ordered Cd0.5Zn0.5O (#8), ordering with Cm symmetry, 44% of pairs unlike by PBEsol => energy relative to the Cm order with 61% unlike pairs 23.05 meV/atom